Computed values

MgZn3S2Se2 (C2) was studied in DFT-LDA, where its mixing enthalpy with respect to I-42d Mg2SSe and I-42d Zn2SSe equals 14.59 meV/atom.